When In2 S2 Te1 (#109) is calculated with PET-MAD-S 1.6 (machine-learned potential), the G_VRH is 12.16 GPa, the aggregate Young's modulus Y (VRH) is 30.04 GPa, the C11 is 39.03 GPa, the C12 is 9.73 GPa, the C13 is 10.26 GPa and the C33 is 32.50 GPa.
When CsPbBiCl6 (P312) is calculated with DFT-PBEsol, the G_VRH is 3.35 GPa, the aggregate Young's modulus Y (VRH) is 9.15 GPa, the C11 is 20.71 GPa, the C12 is 14.95 GPa and the C13 is 8.38 GPa.
When K1 Li1 Se1 (#187) is calculated with optPBE-vdW, the G_VRH is 15.83 GPa, the aggregate Young's modulus Y (VRH) is 38.82 GPa, the C11 is 56.93 GPa, the C12 is 16.68 GPa and the C13 is 7.48 GPa.
When Sr2TiPbO6 (C2/m) is calculated with MACE-MPA-0 (machine-learned potential), the G_VRH is 59.67 GPa, the aggregate Young's modulus Y (VRH) is 156.4 GPa, the ν (Hill average) is 0.311, the longitudinal wave velocity of the polycrystalline aggregate is 5.843 km s⁻¹, the speed of sound (shear waves, polycrystal) is 3.061 km s⁻¹ and the Debye temperature from elastic wave velocities is 425.7 K.
We ran EAM (force field) on MgZrCo (Cmcm) (remark: doubtful: it relaxed to a cell whose proportions differ from the given one's by over 8%) and found that its G_VRH is 37.39 GPa, its aggregate Young's modulus Y (VRH) is 99.77 GPa, its ν (Hill average) is 0.334, its longitudinal wave velocity of the polycrystalline aggregate is 5.276 km s⁻¹, its speed of sound (shear waves, polycrystal) is 2.633 km s⁻¹ and its Debye temperature from elastic wave velocities is 336.2 K.
When S1 Sb1 Zr2 (#160) is calculated with MACE-MPA-0 (machine-learned potential), the G_VRH is 62.86 GPa, the aggregate Young's modulus Y (VRH) is 160.8 GPa, the C11 is 176.3 GPa, the C12 is 68.94 GPa, the C13 is 103.3 GPa and the C33 is 208.4 GPa.
When Cu5AgSi (P4/mmm) is calculated with PET-OMat-S (machine-learned potential), the G_VRH is 25.60 GPa, the aggregate Young's modulus Y (VRH) is 71.80 GPa, the C11 is 160.4 GPa, the C12 is 86.83 GPa, the C13 is 117.9 GPa and the C33 is 138.3 GPa.
We ran DFT-PBEsol on Be2HgZn3O6 (P3m1) and found that its G_VRH is 32.53 GPa, its aggregate Young's modulus Y (VRH) is 90.78 GPa, its C11 is 174.9 GPa, its C12 is 110.7 GPa, its C13 is 107.4 GPa and its C33 is 356.2 GPa.
We ran MACE-MPA-0 (machine-learned potential) on Ag1 Cu4 Pt4 Ti1 (#47) and found that its G_VRH is 60.96 GPa, its aggregate Young's modulus Y (VRH) is 162.3 GPa, its Γ-point frequency of the computational cell's topmost phonon branch is 232.4 cm⁻¹, its mixing energy relative to Pt₄AgCu₅ and Pt₄AgTi₅ in the Pmmm structure is -118.4 meV per atom, its ν (Hill average) is 0.331 and its longitudinal wave velocity of the polycrystalline aggregate is 4.197 km s⁻¹.
We ran DFT-PBEsol on Cd2Pb2SeS3 (C2) and found that its G_VRH is 27.57 GPa, its aggregate Young's modulus Y (VRH) is 72.15 GPa, its ν (Hill average) is 0.308, its longitudinal wave velocity of the polycrystalline aggregate is 3.696 km s⁻¹ and its speed of sound (shear waves, polycrystal) is 1.946 km s⁻¹.
When K1 N1 Se1 Sr2 (#123) is calculated with PET-OMAD-S (machine-learned potential), the G_VRH is 31.86 GPa, the aggregate Young's modulus Y (VRH) is 74.59 GPa, the C11 is 109.5 GPa, the C12 is 15.34 GPa, the C13 is 2.80 GPa and the C33 is 83.90 GPa.
We ran DFT-PBEsol on Ca3SnPb2Se6 (C2/m) and found that its G_VRH is 29.79 GPa, its aggregate Young's modulus Y (VRH) is 75.35 GPa, its Γ-point frequency of the computational cell's topmost phonon branch is 172.9 cm⁻¹, its mixing energy relative to CaPbSe₂ and CaSnSe₂ in the P4/mmm structure is 0.462 meV per atom, its ν (Hill average) is 0.265 and its longitudinal wave velocity of the polycrystalline aggregate is 3.990 km s⁻¹.
We ran PET-OMat-S (machine-learned potential) on Al4 Pt1 Si1 (#166) and found that its G_VRH is 38.87 GPa, its aggregate Young's modulus Y (VRH) is 102.6 GPa, its C11 is 151.8 GPa, its C12 is 75.13 GPa, its C13 is 62.73 GPa and its C33 is 148.9 GPa.
We ran PET-OMat-S (machine-learned potential) on Nb4 Ti1 (#12) and found that its G_VRH is 21.69 GPa, its aggregate Young's modulus Y (VRH) is 62.13 GPa, its ν (Hill average) is 0.432, its longitudinal wave velocity of the polycrystalline aggregate is 4.861 km s⁻¹, its speed of sound (shear waves, polycrystal) is 1.677 km s⁻¹ and its Debye temperature from elastic wave velocities is 216.3 K.
When Ga1 Os1 Tl1 (#107) is calculated with PET-OMat-S (machine-learned potential), the G_VRH is 39.15 GPa, the aggregate Young's modulus Y (VRH) is 101.7 GPa, the C11 is 163.2 GPa, the C12 is 95.94 GPa, the C13 is 37.07 GPa and the C33 is 122.0 GPa.
When Nb1 Ru1 Ta1 W1 (#216) is calculated with PET-OMAD-S (machine-learned potential), the G_VRH is 100.1 GPa, the aggregate Young's modulus Y (VRH) is 264.0 GPa, the C11 is 382.3 GPa, the C12 is 171.5 GPa, the C44 is 96.77 GPa and the ν (Hill average) is 0.318.